compound; symmetry; system; method; remark; result
interstitial O in amorphous InGaZnO4; -; at a site where it rests at charge 0 as a peroxide ion, with O bonded to Ga at 1.87 Å, Zn at 2.24 Å, and O bonded to Zn at 2.02 Å, Zn at 2.17 Å, In at 2.31 Å; DD-PBE0; "a learned potential made the glass; not checked against measurements, and a related check on crystals missed; a single hole may be bound too weakly; one site in one model; includes a lasting rearrangement of the glass"; "transition level below conduction band (0/-1) 1.06 eV; transition level above valence band (0/-1) 2.54 eV"
O_i defect in amorphous In-Ga-Zn oxide, cation ratio In:Ga:Zn = 2:1:3; -; at a site where it rests at charge 0 as a peroxide ion, with O bonded to Zn at 1.95 Å, Zn at 2.13 Å, In at 2.24 Å, and O bonded to Zn at 2.02 Å, Ga at 2.16 Å, Zn at 2.47 Å; HISS; "a learned potential made the glass; not checked against measurements, and a related check on crystals missed; one site in one model"; "transition level below conduction band (0/-2) 1.23 eV; transition level above valence band (0/-2) 1.89 eV"
missing oxygen atom in amorphous In-Zn oxide with an In-to-Zn atomic ratio of 1:3; -; mean over samples; HISS; "a learned potential made the glass; not checked against measurements; some of its traps are shallow in r2SCAN, and may ionise in a larger cell"; transition level below conduction band (+2/0, between each charge's most stable site) -0.12 eV
an interstitial O2 molecule in amorphous In-Ga-Zn oxide (In:Ga:Zn = 3:1:1); -; mean over sites beside voids; HSE06; "a learned potential made the glass; not checked against measurements, and a related check on crystals missed"; transition level below conduction band (-1/-2) 0.10 eV
interstitial O2 in a-InGaZnO with In:Ga:Zn = 4:2:3; -; at a site beside a void where it rests at charge 0 as a triplet O2 molecule, with O bonded to Zn at 2.32 Å, Zn at 2.37 Å, and O bonded to Zn at 2.23 Å; DD-PBE0; "a learned potential made the glass; not checked against measurements, and a related check on crystals missed; one site in one model; includes a lasting rearrangement of the glass"; transition level below conduction band (-1/-2) 0.61 eV
interstitial O in amorphous In-Ga-Zn oxide (In:Ga:Zn = 1:1:2); -; at a site where it rests at charge 0 as a peroxide ion, with O bonded to Ga at 1.89 Å, Ga at 1.97 Å, and O bonded to Zn at 2.10 Å, In at 2.14 Å; r2SCAN; "a learned potential made the glass; not checked against measurements, and a related check on crystals missed; a single hole may be bound too weakly; one site in one model; includes a lasting rearrangement of the glass; a lower form of another sort isn't counted; the holes would rather be in the valence band"; "transition level below conduction band (-1/-2) 1.41 eV; transition level above valence band (-1/-2) -0.01 eV"
an O vacancy holding one H in amorphous In-Al-Zn oxide (In:Al:Zn = 3:1:2); -; mean over sites; HSE06 (relaxed in HSE06); "a learned potential made the glass; not checked against measurements; the RPA puts such levels lower in energy; some of its traps are shallow in r2SCAN, and may ionise in a larger cell; at some sites another trap is over 1 eV lower"; "transition level below conduction band (+1/-1) -0.58 eV; transition level below conduction band (+1/-1, after any downhill hop at each charge) -0.76 eV"
interstitial H in amorphous In-Ti oxide (In:Ti = 5:1); -; mean over sites; HISS; "a learned potential made the glass; not checked against measurements; single trapped electrons weren't searched, and may be lower in hybrids; some of its traps are shallow in r2SCAN, and may ionise in a larger cell"; "transition level below conduction band (+1/-1) -0.33 eV; transition level below conduction band (+1/-1, after any downhill hop at each charge) -0.34 eV"
interstitial O in amorphous Ga-Zn oxide (Ga:Zn = 1:2); -; at a site where it rests at charge 0 as a peroxide ion, with O bonded to Ga at 1.86 Å, Zn at 2.09 Å, and O bonded to Zn at 1.91 Å, Zn at 2.12 Å; r2SCAN; "a learned potential made the glass; not checked against measurements, and a related check on crystals missed; the RPA puts such levels lower in energy; one site in one model"; transition level below conduction band (0/-2) 1.18 eV
alpha-quartz GeO2; P3121; interstitial As; HSE06; "a lower state may be missing; the host's gap may be too narrow; this method missed its lab check"; transition level below conduction band (+1/-1) 1.33 eV
self-trapped holes (a peroxide at charge +2) in amorphous Ga-Zn oxide (Ga:Zn = 1:5); -; on atoms within a few Å of an O site at the top of the valence band, originally bonded to Ga at 1.89 Å, Zn at 2.02 Å, Zn at 2.08 Å, Zn at 2.16 Å; HSE06 (relaxed in HSE06); "a learned potential made the glass; not checked against measurements, and a related check on crystals missed; one site in one model"; "transition level below conduction band (+2/0) 1.52 eV; transition level above valence band (+2/0) 1.08 eV"
an O vacancy in amorphous In-W oxide (In:W = 5:1); -; mean over 7 sites with 4 In around the O site; HSE06; "a learned potential made the glass; not checked against measurements; the RPA puts such levels lower in energy; single trapped electrons weren't searched, and may be lower in hybrids; leaves out sites that trap nothing; at some sites another trap is over 1 eV lower"; "transition level below conduction band (+2/0) -0.03 eV; transition level below conduction band (+2/0, after any downhill hop at each charge) -0.06 eV"
interstitial H in amorphous In2O3 (in cells of 150 atoms); -; 150-atom sample no. 4; HISS; "a learned potential made the glass; not checked against measurements"; "transition level below conduction band (+1/-1, between each charge's most stable site, counting only the hydride at -1) -1.23 eV; transition level below conduction band (+1/-1, between each charge's most stable site) -0.61 eV"
ScAl7N8; Cm; Mo_Al, an ordered alloy, on the 2a site with 4 N neighbours at a mean 1.91 Å; HSE06; "less sure for a partly filled d or f shell; a charge may not be stable; the host's gap may be too narrow"; transition level below conduction band (-1/-2) 0.13 eV
Cl on O's site in amorphous In-Ga oxide (In:Ga = 1:1); -; at an O site originally bonded to Ga at 1.83 Å, In at 2.09 Å, In at 2.10 Å; r2SCAN; "a learned potential made the glass; not checked against measurements; one site in one model; one of its charges may have a lower form; the ion has left its site, so it's more like an interstitial near a neutral vacancy; includes a lasting rearrangement of the glass"; transition level below conduction band (+1/-1) -0.95 eV
H_i defect in amorphous In-Sn-Zn oxide, cation ratio In:Sn:Zn = 1:1:1; -; 150-atom sample no. 1; r2SCAN; "a learned potential made the glass; not checked against measurements; the RPA puts such levels lower in energy"; transition level below conduction band (+1/-1, between each charge's most stable site, counting only the hydride at -1) -1.48 eV
interstitial H in amorphous In-Sn-Zn oxide (In:Sn:Zn = 3:1:2); -; 145-atom sample no. 3; DD-PBE0; "a learned potential made the glass; not checked against measurements"; "transition level below conduction band (+1/-1, between each charge's most stable site, counting only the hydride at -1) -0.96 eV; transition level below conduction band (+1/-1, between each charge's most stable site) -0.48 eV"
F_O in amorphous In-Ga-Zn-O (In:Ga:Zn = 3:2:1); -; at an O site originally bonded to Ga at 1.87 Å, Zn at 2.04 Å, Zn at 2.09 Å, In at 2.10 Å; HSE06; "a learned potential made the glass; not checked against measurements; one site in one model; one of its charges may have a lower form; includes a lasting rearrangement of the glass"; transition level below conduction band (+1/-1) -1.12 eV
interstitial H in amorphous In-Sn-Zn oxide (In:Sn:Zn = 4:1:1); -; mean over sites; HSE06; "a learned potential made the glass; not checked against measurements; the RPA puts such levels lower in energy"; transition level below conduction band (+1/-1, counting only the hydride at -1) -1.37 eV
GeSi3; P-4m2; Au_i, an ordered alloy; DD-RSH-CAM; "a lower state may be missing; spin-orbit coupling matters here, and is left out; less sure for a partly filled d or f shell; a charge may not be stable; this method missed its lab check"; "transition level below conduction band (+1/0) 0.19 eV; transition level below conduction band (0/-1) 0.06 eV"
an O vacancy holding one H in amorphous In-Hf-Zn oxide (In:Hf:Zn = 3:1:2); -; mean over sites; HISS; "a learned potential made the glass; not checked against measurements; some of its traps are shallow in r2SCAN, and may ionise in a larger cell; at some sites another trap is over 1 eV lower"; "transition level below conduction band (+1/-1) -0.15 eV; transition level below conduction band (+1/-1, after any downhill hop at each charge) -0.26 eV"
N_O in amorphous In-Ga-Zn-O (In:Ga:Zn = 1:1:4); -; at an O site originally bonded to Ga at 1.83 Å, Zn at 1.98 Å, In at 2.05 Å; r2SCAN; "a learned potential made the glass; not checked against measurements, and a related check on crystals missed; the RPA puts such levels lower in energy; one site in one model; includes a lasting rearrangement of the glass"; transition level below conduction band (+1/-1) 0.12 eV
H interstitial in amorphous Sn-Zn-O (Sn:Zn = 1:1); -; 155-atom sample no. 6; r2SCAN; "a learned potential made the glass; not checked against measurements; the RPA puts such levels lower in energy"; transition level below conduction band (+1/-1, between each charge's most stable site, counting only the hydride at -1) -1.27 eV
N dopant at the O site of amorphous Ga-Zn-O with cation ratio Ga:Zn = 5:1; -; at an O site originally bonded to Ga at 1.81 Å, Ga at 1.92 Å, Zn at 2.02 Å; HSE06 (relaxed in HSE06); "a learned potential made the glass; not checked against measurements, and a related check on crystals missed; the RPA puts such levels lower in energy; one site in one model"; transition level below conduction band (+1/-1) 1.55 eV